* ScZr3Zn8 (P3m1, trigonal), Ta atom occupying a Zr lattice site (next to 12 Zn and 4 Zr), 1/9 substitution: TM electronic DOS in a window of about ±0.4 eV centered on the Fermi energy 0.905 states/eV per atom
* Zr3ZnN (1 1 0) surface (Cmcm, orthorhombic), 6.4 Å thick film: r2SCAN+rVV10 WF 3.4 eV
* AlNbO4 (P21212), (010) surface, 7.4 Å film: HSEsol calculated bandgap 3.9 eV
* In7AlP7As (Pm, monoclinic), neutral As antisite on the P site (site 2 of 7), 32-atom supercell, referenced to the pure elements: LDA (remark: doubtful: it includes the strain energy of another functional's geometry) energy of formation 0.0 eV
* Mg2TaN3, thin film exposing the (100) face, film thickness ca. 10 Å, Miller–Bravais indices {11-20} in the hexagonal parent, Zn substitution at the outermost Mg positions: TM electron affinity 3.4 eV
* CaRhSi (1 0 1) surface (P4/nmm, tetragonal), 14.0 Å thick film: r2SCAN+SOC electronic DOS in a window of about ±0.2 eV centered on the Fermi energy 0.539 states/eV per atom
* Mn2Ti3O8 (C2/m, monoclinic): SOGGA (remark: not the ground state) magnetization M 0.8 Bohr magnetons per atom
* Ca3LaAu4 (Im-3m, cubic), neutral La antisite on the Au site, 32-atom supercell, referenced to the pure elements: r2SCAN-L (remark: doubtful: it includes the strain energy of another functional's geometry) energy of formation 2.7 eV
* TlCrVI6 (P312): HISS average electron effective mass 0.95 m_0
* Zr2Ru3NiSi3 (Amm2): PBEsol electronic DOS in a window of about ±0.4 eV centered on the Fermi energy 0.616 states/eV per atom, G_VRH 71.66 GPa, isotropic Young's modulus in the Voigt–Reuss–Hill (VRH) scheme 193.0 GPa, ν_VRH 0.347, longitudinal sound speed in the polycrystalline material 6.198 km s⁻¹, speed of sound (shear waves, polycrystal) 3.002 km s⁻¹
* BeGePAs (I212121, orthorhombic), Bi atom occupying a P lattice site, 1/16 substitution: r2SCAN+D3(BJ)-ATM energy of substitution 1.7 eV
* Y2ZrP3 (1 0 0) surface (I4/mmm, tetragonal), 5.8 Å thick film: r2SCAN specific surface energy 1.6 J/m2
* Fe2Pt3Al (Cmmm, orthorhombic): r2SCAN (remark: doubtful: it includes the strain energy of another functional's geometry) heat of formation -0.6 eV/atom
* ordered In0.5Ga0.5 (Cmmm, orthorhombic): PET-OMat-S (machine-learned potential) volume 23 Å3/atom
* Nb2MoCu (P4/mmm), Hf substituting for Mo, 1 in 8: HSE12s electronic DOS in a window of about ±0.4 eV centered on the Fermi energy 0.666 states/eV per atom
* RuPt2NiAl4 (I4/mmm, tetragonal), neutral Ru antisite on the Ni site, supercell of 32 atoms: r2SCAN electronic DOS in a window of about ±0.4 eV centered on the Fermi energy 0.293 states/eV per atom
* Pt4Pd3Sb (1 0 0) surface (I4/mmm, tetragonal), 6.0 Å thick film: HSE12s electronic DOS in a window of about ±0.2 eV centered on the Fermi energy 0.615 states/eV per atom
* Te4Bi3AsCl4 (Cm, monoclinic): PET-MAD-S 1.6+D3(BJ) (machine-learned potential) volume 32 Å3/atom
* ZnN6 (C2, monoclinic): r2SCAN cell length a 10.93 Å, unit-cell edge length b 5.610 Å, unit-cell edge length c 7.172 Å, volumetric mass density 2.542 g/cm3, nearest-neighbor distance averaged over all atoms 1.285 Å, β (conventional cell) 117.4 degrees
* Ta2NiAl3 (R-3m, rhombohedral), Si atom occupying an Al lattice site, 1/12 substitution: optPBE-vdW electronic DOS in a window of about ±0.4 eV centered on the Fermi energy 0.503 states/eV per atom
* Cu5Al (10-10) surface (P-62m, hexagonal), 11.5 Å thick film: r2SCAN WF 4.4 eV
* TaNb2WCo12 (P3m1, trigonal): r2SCAN+SOC electronic DOS in a window of about ±0.4 eV centered on the Fermi energy 0.844 states/eV per atom
* AuCu2 (1 1 0) surface (I4/mmm, tetragonal), 10.8 Å thick film: N12 (remark: doubtful: it includes the strain energy of another functional's geometry) specific surface energy 1.2 J/m2
* Ca8Mg2Rh (C2/m, monoclinic): LDA electronic DOS in a window of about ±0.4 eV centered on the Fermi energy 0.921 states/eV per atom
* La3B4 (Immm), neutral B vacancy (site 1 of 2), 35-atom cell: r2SCAN mean outward NN displacement Δr around the defect 0.279 Å, maximum host-atom displacement 0.304 Å
* HfAuIn (11-20) surface (P-6m2, hexagonal), 11.7 Å thick film: r2SCAN specific surface energy 1.3 J/m2
* InGaS2Se (Cm, monoclinic): PBEsol bulk modulus 29 GPa
* Eu4NiPtCu2Al8 (Cm, monoclinic): r2SCAN electronic DOS in a window of about ±0.4 eV centered on the Fermi energy 1.755 states/eV per atom, electron spin polarization in an energy window around EF 75.34 %, largest single-site spin moment (m_max) 6.857 Bohr magnetons, energy relative to the composition-weighted average of Eu2PtCuAl4 and Eu2NiCuAl4 in their Amm2 forms 0.894 meV/atom
* YPd9In2 (P4/mmm), Ag substituting for Pd (site 4 of 4), 1 in 18: LDA (remark: doubtful: it includes the strain energy of another functional's geometry) energy of substitution 0.2 eV
* Cd3HgZn2Te6 (P1, triclinic), Br atom occupying a Te lattice site (site 6 of 6), 1/18 substitution: HSE06 calculated largest energy gap near the Fermi level 1.268 eV, calculated E_LUMO − E_HOMO 0.000 eV
* AlB2-type YB2 (10-11) surface, 15.9 Å thick film: LDA electronic DOS in a window of about ±0.2 eV centered on the Fermi energy 0.327 states/eV per atom
* CaCuW2O8 (P-1, triclinic), P atom occupying an O lattice site (site 4 of 4), 1/32 substitution: r2SCAN+D3(BJ) (remark: doubtful: it includes the strain energy of another functional's geometry) energy of substitution 5.4 eV